DFT results

At the DD-PBE0 on HSE06 geometries level, Be on Al's site next to C on N's site in wurtzite AlN (space group P63mc) (charge -1, spin 1/2, about C3v symmetry, nucleus: Be with 3 N at 1.77 Å, part of the defect, 2.2 Å from the atom with the most spin) shows a ⁹Be isotropic hyperfine interaction constant a of -2.22 MHz, a dipolar hyperfine coupling constant T of ⁹Be (A∥ = a_iso + 2T) of -2.23 MHz, a ⁹Be quadrupole coupling constant of 1.35 MHz and a N↑ − N↓ in the atom's Voronoi cell of 0.093 electrons.
At the HSE06 level, a complex of a substitutional Be impurity and a substitutional N impurity in cubic diamond (C) (charge 0, spin 1/2, about Cs symmetry, nucleus: Be with 1 N at 1.62 Å and 3 C at 1.64 to 1.77 Å, part of the defect, 1.77 Å from the atom with the most spin) shows a ⁹Be isotropic hyperfine interaction constant a of 3.41 MHz, a dipolar hyperfine coupling constant T of ⁹Be (A∥ = a_iso + 2T) of -3.95 MHz, a ⁹Be quadrupole coupling constant of -1.49 MHz, an EFG asymmetry parameter η of 0.87, a N↑ − N↓ in the atom's Voronoi cell of 0.117 electrons and a s-projected spin magnetization within the atom's PAW sphere of -0.001 electrons.
According to HSE06, a complex of Si-site B and Si-site Be in 4H-SiC (4H polytype, charge 0, spin 1/2, on the hexagonal site of Si and the hexagonal site of Si, about C1 symmetry, nucleus: Be with 3 C at 1.77 to 1.82 Å, part of the defect, 1.82 Å from the atom with the most spin) (remark: the cell is far too small for this state) has a ⁹Be isotropic hyperfine interaction constant a of 1.68 MHz, a dipolar hyperfine coupling constant T of ⁹Be (A∥ = a_iso + 2T) of -0.70 MHz, a ⁹Be quadrupole coupling constant of 2.11 MHz, an EFG asymmetry parameter η of 0.25, a N↑ − N↓ in the atom's Voronoi cell of 0.017 electrons and a s-projected spin magnetization within the atom's PAW sphere of -0.001 electrons.
According to r2SCAN on HSE06 geometries, a complex of Ga-site Fe and Be at an interstitial site in GaN (charge +1, spin 2, about Cs symmetry, nucleus: Be with 3 N at 1.65 to 1.77 Å, 1 Fe at 2.24 Å and 4 Ga at 2.27 to 2.61 Å, part of the defect, 2.24 Å from the atom with the most spin) has a ⁹Be isotropic hyperfine interaction constant a of 0.72 MHz, a dipolar hyperfine coupling constant T of ⁹Be (A∥ = a_iso + 2T) of -0.77 MHz, a ⁹Be quadrupole coupling constant of 1.71 MHz and a N↑ − N↓ in the atom's Voronoi cell of -0.009 electrons.